DFT results

TiPt4Se10 in P-3m1, Ga-on-Pt substitution (Ga_{Pt}) (site 1 of 2), site fraction 1/12
functional: HSE06+D3(BJ)
remark: doubtful: it includes the strain energy of another functional's geometry
ΔE_sub: -0.3 eV

PdSbF6 in Fm-3m, Pb substituting for Sb, 1 in 4
functional: DFT (r2SCAN)
remark: doubtful
ΔE_sub: -0.2 eV

BeSiSb2 in I-42d, Ga-on-Si substitution (Ga_{Si}), site fraction 1/8
functional: DFT-LDA
remark: doubtful: it includes the strain energy of another functional's geometry
ΔE_sub: -0.3 eV

CsHS (cesium hydrosulfide) in I4/m, Bi-on-S substitution (Bi_{S}), site fraction 1/8
functional: DFT (PBEsol)
ΔE_sub: 3.2 eV

Sc5Ti3N8 in R-3m, Ta substituting for Sc (site 3 of 3), 1 in 10
functional: hybrid DFT (HSE06)
remark: doubtful: it includes the strain energy of another functional's geometry
ΔE_sub: 2.0 eV

Sc2In3Ga3N8 in P3m1, B-on-Ga substitution (B_{Ga}) (site 1 of 3), site fraction 1/12
functional: optB88-vdW
remark: doubtful: it includes the strain energy of another functional's geometry
ΔE_sub: 0.8 eV

La8Rh3Co in R-3m, Sr-on-La substitution (Sr_{La}) (next to 3 Rh), site fraction 1/16
functional: hybrid DFT (HSE06)
ΔE_sub: 0.6 eV

TaSi2 (tantalum disilicide) in P3_112, Rh-on-Si substitution (Rh_{Si}), site fraction 1/18
functional: DFT (PBEsol)
ΔE_sub: 1.1 eV

Ca2AgGa3Al4 in C222, Hg substituting for Ga (4-fold site), 1 in 9
functional: DFT (r2SCAN)
ΔE_sub: 0.3 eV

InSb2O4Br in P4/mmm, Cl substituting for Br, 1 in 4
functional: MACE-MPA-0 (machine-learned potential)
ΔE_sub: -0.4 eV

Y3Ag3SnSe8 in R-3m, Cd substituting for Ag, 1 in 6
functional: PET-OMAD-S+D3(BJ) (machine-learned potential)
ΔE_sub: -0.8 eV

Heusler NbRu2Al, Sb-on-Ru substitution (Sb_{Ru}), site fraction 1/16
functional: DFT (r2SCAN)
ΔE_sub: 4.7 eV

Ba2Pt5Au5 in Pmmm, Ca-on-Ba substitution (Ca_{Ba}) (next to 6 Au and 12 Pt), site fraction 1/4
functional: hybrid DFT (HSE06)
ΔE_sub: 0.3 eV

HgZn3Te4 in Pmn2_1, S-on-Te substitution (S_{Te}) (site 1 of 3), site fraction 1/16
functional: mBEEF
remark: doubtful: it includes the strain energy of another functional's geometry
ΔE_sub: -0.2 eV

delta′-NbN in P63/mmc, As substituting for N, 1 in 18
functional: rev-vdW-DF2
remark: doubtful: it includes the strain energy of another functional's geometry
ΔE_sub: 6.0 eV

Na2AgP in Cmcm, Pb substituting for Na, 1 in 16
functional: PBEsol+D3(BJ)
remark: doubtful: it includes the strain energy of another functional's geometry
ΔE_sub: 1.4 eV

Ag2Ga2SSe3 in C2, In substituting for Ga, 1 in 8
functional: OFR2
remark: doubtful: it includes the strain energy of another functional's geometry
ΔE_sub: 0.1 eV

Al (aluminum) in I4/mmm, substitutional Sb atom (Sb_{Al}), site fraction 1/36
functional: hybrid DFT (HSE06)
ΔE_sub: 1.0 eV

PtAl5 in I4/mcm, Ir substituting for Pt, 1 in 4
functional: DFT-LDA
remark: doubtful: it includes the strain energy of another functional's geometry
ΔE_sub: -0.1 eV

MnCoPd3Ni3 in P4mm, Zn-on-Ni substitution (Zn_{Ni}) (next to 2 Co, 2 Mn, 6 Ni and 2 Pd), site fraction 1/12
functional: r2SCAN+rVV10
remark: doubtful: the cells may be in different spin or electronic states, so their differences needn't come from the stated change
ΔE_sub: -0.6 eV

ZrCu2Ga in Fm-3m, Si-on-Ga substitution (Si_{Ga}), site fraction 1/8
functional: DFT-LDA
remark: doubtful: it includes the strain energy of another functional's geometry
ΔE_sub: 0.4 eV

ZrTi2TaN4 in P2/m, vanadium-on-Ta substitution, site fraction 1/4
functional: r2SCAN+D3(BJ)
ΔE_sub: -0.4 eV

Hf2Se3Te in P3m1, Sb-on-Te substitution (Sb_{Te}) (site 1 of 2), site fraction 1/8
functional: HSE06+D3(BJ)
remark: doubtful: it includes the strain energy of another functional's geometry
ΔE_sub: 1.6 eV

Sr2SnO4 in P42/ncm, Ti substituting for Sn, 1 in 4
functional: hybrid DFT (HSE06)
ΔE_sub: -4.9 eV